Computed values

With r2SCAN ΔSCF on r2SCAN+rVV10 geometries, we obtain for a surface Y atom (bonded to 5 O; 1.4 Å below the adsorbate-free surface's top heavy atom) beside the adsorbed product of the step O-H* + HfCl4 → O-HfCl3* + HCl on (111) facet of Y2O3 in the bixbyite structure, hydroxylated to 3.1 bridging OH per nm² (surface coverage 0.52 nm⁻²) (remark: its lab check passed, but had no case like this; its calibration, in a metal, may not carry over; the product may have lower forms; less sure for a transition metal in a compound) an Y 3d5/2 BE (vs. E_vac of the adsorbate-free surface, one-point calibration to experiment) of 160.28 eV.